DFT results

TiSi3O8 [C2/m], ε_biax = +1.5% in the (010) plane by DFT-LDA -> orientationally averaged effective hole mass (harmonic average) 1.676 m_0
RuSi [P213], on the lattice of FeSi by DFT (PBE) (remark: doubtful: the gap is so narrow that the bands may be inverted) -> orientationally averaged effective hole mass (harmonic average) 2.894 m_0